1. H-terminated Si(100)-(2×1) (one H per dimer atom), etch step (*Si)2(*SiH)SiH + HCl(g) → (*Si)2SiHCl + *SiH2 (HCl breaking the Si-Si dimer bond; doped with As; As in place of a subsurface Si, two bonds from the site), 1.18 nm² surface cell: r²SCAN+rVV10 (remark: not checked against measurements; a state is metallic, and so sensitive to the k-mesh) ΔE_ads prior to reaction (< 0 when bound) -0.15 eV